Q: What does DFT (PBEsol) give for TiC2O6 (C222) (remark: doubtful: the cell and its end members may not have kept one structure)?
A: The mixing enthalpy with respect to P6222 TiO2 and P6222 CO2 is -108.7 meV/atom.